First-principles data

| Compound | Symmetry | System | Functional | Result | observed |
|---|---|---|---|---|---|
| AlYN2 | R-3m | - | MACE-MPA-0 (machine-learned potential) | ΔE_f -1.28 eV atom⁻¹ | - |
| W2Ti2Si3Ge | Pmm2 | -1% biaxial strain in the (010) plane | revPBE | mean density of states in a window of roughly ±0.2 eV centred on E_F 0.398 states/eV per atom; elastic strain energy 2.362 meV per atom; mean in-plane stress (negative in compression) -2.683 GPa | - |
| cubic GaSb | - | - | LDA | Vickers hardness predicted by an empirical model 5.215 GPa; polycrystalline longitudinal sound velocity 4.218 km/s; isotropic aggregate V_S 2.457 km/s; θ_D from the mean sound velocity 267.9 K | Knoop hardness = 450 kgf/mm² (300 K), longitudinal speed of sound = 4.26 km/s (298 K), transverse speed of sound = 2.52 km/s, Debye temperature = 269 K (zincblende, calorimetric, low-temperature limit) |
| Zr2HfLi | Pmm2 | +1.5% strain applied along the [001] axis | PBE | mean density of states in a window of roughly ±0.2 eV centred on E_F 1.219 states/eV per atom; mean magnitude of the group velocity on the Fermi surface 2.487 10⁵ m/s | - |
| Cu2GaAlO4 | P-3m1 | +2.4% biaxial strain in the (10-10) plane | MACE-MPA-0 (machine-learned potential) | elastic strain energy 13.22 meV per atom; mean in-plane stress (negative in compression) 7.763 GPa | - |
| NbWS2Te2 | P-6m2 | -1.2% biaxial strain in the (0001) plane | rev-vdW-DF2 | calculated E_gap 0.00 eV | - |
| AlPO4 | I-4 | +2.4% uniaxial strain along [110], other dimensions held | MACE-MPA-0 (machine-learned potential) | elastic strain energy 1.395 meV per atom; σ_uniaxial (tensile > 0) 1.147 GPa | - |
| GeSi3O8 | C2 | - | TPSS | calculated minimum direct energy gap 5.188 eV | - |